Calculations on La3Ta2N6 (space group I4/mmm) with r2SCAN yield a mean linear expansion coefficient α at 1000 K of 9.2 ppm/K and a mean linear expansion coefficient α at 1300 K of 9.3 ppm/K.

Experimentally, ZrO2 (phase not stated) has a linear thermal expansion coefficient of 10 10⁻⁶/K (technical ceramic). With r2SCAN, we obtain for ZrO2 (space group Pca21) a mean linear expansion coefficient α at 200 K of 6.1 ppm/K, a mean linear expansion coefficient α at 300 K of 7.6 ppm/K, a mean linear expansion coefficient α at 400 K of 8.3 ppm/K, a mean linear expansion coefficient α at 500 K of 8.7 ppm/K, a mean linear expansion coefficient α at 700 K of 9.1 ppm/K and a mean linear expansion coefficient α at 1000 K of 9.3 ppm/K.